First-principles data

- rhombohedral Ta6Zn7 in R-3m, r2SCAN-relaxed structure: r2SCAN + SOC ρ₀λ product along a (constant mean free path approximation) 41.0 ×10⁻¹⁶ Ω m², ρλ along the c axis at constant λ 23.3 ×10⁻¹⁶ Ω m², product of bulk resistivity and electron mean free path ρ0λ (constant λ, conductivity averaged over directions) 32.7 ×10⁻¹⁶ Ω m²
- Ni3S2 in R32, r2SCAN structure: r2SCAN ρ₀λ product along a (constant mean free path approximation) 18.5 ×10⁻¹⁶ Ω m², ρλ along the c axis at constant λ 17.7 ×10⁻¹⁶ Ω m², product of bulk resistivity and electron mean free path ρ0λ (constant λ, conductivity averaged over directions) 18.2 ×10⁻¹⁶ Ω m²
- pašavaite (Pd3Pb2Te2), r2SCAN-relaxed structure, a < c < b: LAK ρ₀λ product along a (constant mean free path approximation) 31.0 ×10⁻¹⁶ Ω m², product of bulk resistivity and electron mean free path for current along b, with constant mean free path 28.3 ×10⁻¹⁶ Ω m², ρλ along the c axis at constant λ 53.9 ×10⁻¹⁶ Ω m², product of bulk resistivity and electron mean free path ρ0λ (constant λ, conductivity averaged over directions) 34.8 ×10⁻¹⁶ Ω m²
- LuPd2Ge in Pnma, r2SCAN structure, axes c < b < a: r2SCAN ρ₀λ product along a (constant mean free path approximation) 41.3 ×10⁻¹⁶ Ω m², product of bulk resistivity and electron mean free path for current along b, with constant mean free path 21.7 ×10⁻¹⁶ Ω m², ρλ along the c axis at constant λ 43.2 ×10⁻¹⁶ Ω m², product of bulk resistivity and electron mean free path ρ0λ (constant λ, conductivity averaged over directions) 32.1 ×10⁻¹⁶ Ω m²
- fcc iridium, r2SCAN-relaxed structure: HSE06 product of bulk resistivity and electron mean free path, ρ₀λ, for constant mean free path 3.91 ×10⁻¹⁶ Ω m²
- hexagonal Lu5Ge3 in P63/mcm, r2SCAN-relaxed structure: HSE06 ρ₀λ product along a (constant mean free path approximation) 43.7 ×10⁻¹⁶ Ω m², ρλ along the c axis at constant λ 29.8 ×10⁻¹⁶ Ω m², product of bulk resistivity and electron mean free path ρ0λ (constant λ, conductivity averaged over directions) 37.8 ×10⁻¹⁶ Ω m²
- hexagonal Ba5Ga5Pb in P-6m2, r2SCAN-relaxed structure: PBEsol ρ₀λ product along a (constant mean free path approximation) 38.1 ×10⁻¹⁶ Ω m², ρλ along the c axis at constant λ 35.0 ×10⁻¹⁶ Ω m², product of bulk resistivity and electron mean free path ρ0λ (constant λ, conductivity averaged over directions) 37.0 ×10⁻¹⁶ Ω m²
- tetragonal Zr9Ni11 in I4/m, r2SCAN-relaxed structure: r2SCAN ρ₀λ product along a (constant mean free path approximation) 25.0 ×10⁻¹⁶ Ω m², ρλ along the c axis at constant λ 26.1 ×10⁻¹⁶ Ω m², product of bulk resistivity and electron mean free path ρ0λ (constant λ, conductivity averaged over directions) 25.3 ×10⁻¹⁶ Ω m²
- orthorhombic YPdZn in Pnma, at the r2SCAN equilibrium geometry, lattice constants ordered b < a < c: r2SCAN ρ₀λ product along a (constant mean free path approximation) 15.9 ×10⁻¹⁶ Ω m², product of bulk resistivity and electron mean free path for current along b, with constant mean free path 10.3 ×10⁻¹⁶ Ω m², ρλ along the c axis at constant λ 36.9 ×10⁻¹⁶ Ω m², product of bulk resistivity and electron mean free path ρ0λ (constant λ, conductivity averaged over directions) 16.0 ×10⁻¹⁶ Ω m²
- ScRhGe in Pnma, r2SCAN structure, axes b < a < c: PBEsol ρ₀λ product along a (constant mean free path approximation) 33.6 ×10⁻¹⁶ Ω m², product of bulk resistivity and electron mean free path for current along b, with constant mean free path 19.9 ×10⁻¹⁶ Ω m², ρλ along the c axis at constant λ 28.5 ×10⁻¹⁶ Ω m², product of bulk resistivity and electron mean free path ρ0λ (constant λ, conductivity averaged over directions) 26.1 ×10⁻¹⁶ Ω m²
- orthorhombic LuPdGa in Pnma, at the r2SCAN equilibrium geometry, lattice constants ordered b < a < c: r2SCAN ρ₀λ product along a (constant mean free path approximation) 10.9 ×10⁻¹⁶ Ω m², product of bulk resistivity and electron mean free path for current along b, with constant mean free path 12.4 ×10⁻¹⁶ Ω m², ρλ along the c axis at constant λ 22.3 ×10⁻¹⁶ Ω m², product of bulk resistivity and electron mean free path ρ0λ (constant λ, conductivity averaged over directions) 13.8 ×10⁻¹⁶ Ω m²
- cubic copper disulphide in Pa-3, r2SCAN-relaxed structure: PBEsol product of bulk resistivity and electron mean free path, ρ₀λ, for constant mean free path 12.9 ×10⁻¹⁶ Ω m²
- tetragonal Hf2Pd2In in P4/mbm: RPBE (remark: not checked against measurements; the lattice has imaginary phonons at 295 K in one or more functionals) ρ₀λ product along a (constant mean free path approximation) 33.3 ×10⁻¹⁶ Ω m², ρλ along the c axis at constant λ 8.53 ×10⁻¹⁶ Ω m², directionally averaged resistivity–mean free path product, constant-λ approximation 16.9 ×10⁻¹⁶ Ω m²
- hexagonal SnNb3S6 in P6322, r2SCAN-relaxed structure: PBEsol ρ₀λ product along a (constant mean free path approximation) 25.6 ×10⁻¹⁶ Ω m², ρλ along the c axis at constant λ 280 ×10⁻¹⁶ Ω m², product of bulk resistivity and electron mean free path ρ0λ (constant λ, conductivity averaged over directions) 36.7 ×10⁻¹⁶ Ω m²
- tetragonal Nb3Be2 in P4/mbm: LAK (remark: not checked against measurements) ρ₀λ product along a (constant mean free path approximation) 10.8 ×10⁻¹⁶ Ω m², ρλ along the c axis at constant λ 7.52 ×10⁻¹⁶ Ω m², directionally averaged resistivity–mean free path product, constant-λ approximation 9.43 ×10⁻¹⁶ Ω m²
- orthorhombic Ca2Cu2Ga in Immm, crystal structure from r²SCAN, cell edges a, b, c in order of increasing length: HSE06 ρ₀λ product along a (constant mean free path approximation) 10.6 ×10⁻¹⁶ Ω m², product of bulk resistivity and electron mean free path for current along b, with constant mean free path 16.6 ×10⁻¹⁶ Ω m², ρλ along the c axis at constant λ 40.1 ×10⁻¹⁶ Ω m², product of bulk resistivity and electron mean free path ρ0λ (constant λ, conductivity averaged over directions) 16.7 ×10⁻¹⁶ Ω m²
- orthorhombic SrAu2 in Imma, crystal structure from r²SCAN, cell edges a, b, c in order of increasing length: LAK ρ₀λ product along a (constant mean free path approximation) 17.1 ×10⁻¹⁶ Ω m², product of bulk resistivity and electron mean free path for current along b, with constant mean free path 29.2 ×10⁻¹⁶ Ω m², ρλ along the c axis at constant λ 18.8 ×10⁻¹⁶ Ω m², product of bulk resistivity and electron mean free path ρ0λ (constant λ, conductivity averaged over directions) 20.5 ×10⁻¹⁶ Ω m²
- orthorhombic NbVP in Pnma, at the r2SCAN equilibrium geometry, lattice constants ordered b < a < c: r2SCAN + SOC ρ₀λ product along a (constant mean free path approximation) 9.50 ×10⁻¹⁶ Ω m², product of bulk resistivity and electron mean free path for current along b, with constant mean free path 12.5 ×10⁻¹⁶ Ω m², ρλ along the c axis at constant λ 14.4 ×10⁻¹⁶ Ω m², product of bulk resistivity and electron mean free path ρ0λ (constant λ, conductivity averaged over directions) 11.8 ×10⁻¹⁶ Ω m²
- L21 AgAuZn2: r2SCAN + SOC (remark: not checked against measurements) product of bulk resistivity and electron mean free path, ρ₀λ, for constant mean free path 8.68 ×10⁻¹⁶ Ω m²
- orthorhombic molybdenum diphosphide in Cmc21, r2SCAN-relaxed structure, a < c < b: PBEsol ρ₀λ product along a (constant mean free path approximation) 40.9 ×10⁻¹⁶ Ω m², product of bulk resistivity and electron mean free path for current along b, with constant mean free path 85.9 ×10⁻¹⁶ Ω m², ρλ along the c axis at constant λ 33.6 ×10⁻¹⁶ Ω m², product of bulk resistivity and electron mean free path ρ0λ (constant λ, conductivity averaged over directions) 45.6 ×10⁻¹⁶ Ω m²
- cubic Li2AgSn in F-43m: r2SCAN + SOC (remark: not checked against measurements) product of bulk resistivity and electron mean free path, ρ₀λ, for constant mean free path 12.4 ×10⁻¹⁶ Ω m²
- B11 TiAu in P4/nmm, r2SCAN structure: PBEsol ρ₀λ product along a (constant mean free path approximation) 11.4 ×10⁻¹⁶ Ω m², ρλ along the c axis at constant λ 26.4 ×10⁻¹⁶ Ω m², product of bulk resistivity and electron mean free path ρ0λ (constant λ, conductivity averaged over directions) 14.0 ×10⁻¹⁶ Ω m²
- orthorhombic Lu2Au in Pnma, at the r2SCAN equilibrium geometry, lattice constants ordered b < a < c: HSE06 ρ₀λ product along a (constant mean free path approximation) 53.2 ×10⁻¹⁶ Ω m², product of bulk resistivity and electron mean free path for current along b, with constant mean free path 25.8 ×10⁻¹⁶ Ω m², ρλ along the c axis at constant λ 42.8 ×10⁻¹⁶ Ω m², product of bulk resistivity and electron mean free path ρ0λ (constant λ, conductivity averaged over directions) 37.1 ×10⁻¹⁶ Ω m²
- orthorhombic TaRuTe4 in Pmn21, crystal structure from r²SCAN, cell edges a, b, c in order of increasing length: PBEsol (remark: without dispersion, so weakly bound layers or chains may lie too far apart) ρ₀λ product along a (constant mean free path approximation) 23.3 ×10⁻¹⁶ Ω m², product of bulk resistivity and electron mean free path for current along b, with constant mean free path 116 ×10⁻¹⁶ Ω m², ρλ along the c axis at constant λ 155 ×10⁻¹⁶ Ω m², product of bulk resistivity and electron mean free path ρ0λ (constant λ, conductivity averaged over directions) 51.7 ×10⁻¹⁶ Ω m²
- monoclinic Hf2CoP in P21/m, at the r2SCAN equilibrium geometry, lattice constants ordered b < a < c: r2SCAN + SOC product of bulk resistivity and electron mean free path ρ0λ (constant λ, conductivity averaged over directions) 15.4 ×10⁻¹⁶ Ω m²
- CaTl3 in Pm-3m, r2SCAN structure: HSE06 product of bulk resistivity and electron mean free path, ρ₀λ, for constant mean free path 10.1 ×10⁻¹⁶ Ω m²
- BaAg2Sn2 in I4/mmm, r2SCAN structure: PBEsol ρ₀λ product along a (constant mean free path approximation) 19.4 ×10⁻¹⁶ Ω m², ρλ along the c axis at constant λ 13.1 ×10⁻¹⁶ Ω m², product of bulk resistivity and electron mean free path ρ0λ (constant λ, conductivity averaged over directions) 16.7 ×10⁻¹⁶ Ω m²
- tetragonal BaAuSn3 in I4mm, r2SCAN-relaxed structure: r2SCAN ρ₀λ product along a (constant mean free path approximation) 19.0 ×10⁻¹⁶ Ω m², ρλ along the c axis at constant λ 82.7 ×10⁻¹⁶ Ω m², product of bulk resistivity and electron mean free path ρ0λ (constant λ, conductivity averaged over directions) 25.5 ×10⁻¹⁶ Ω m²
- LiPtGa2 in Fm-3m: PBEsol (remark: not checked against measurements) product of bulk resistivity and electron mean free path, ρ₀λ, for constant mean free path 11.0 ×10⁻¹⁶ Ω m²
- hexagonal tungsten monocarbide in P-6m2: r2SCAN (remark: not checked against measurements) ρ₀λ product along a (constant mean free path approximation) 26.7 ×10⁻¹⁶ Ω m², ρλ along the c axis at constant λ 31.3 ×10⁻¹⁶ Ω m², directionally averaged resistivity–mean free path product, constant-λ approximation 28.1 ×10⁻¹⁶ Ω m²
- Heusler Cu2HfAl in Fm-3m, r2SCAN structure: HSE06 product of bulk resistivity and electron mean free path, ρ₀λ, for constant mean free path 11.9 ×10⁻¹⁶ Ω m²
- TiRe in Pm-3m, r2SCAN structure: r2SCAN product of bulk resistivity and electron mean free path, ρ₀λ, for constant mean free path 6.27 ×10⁻¹⁶ Ω m²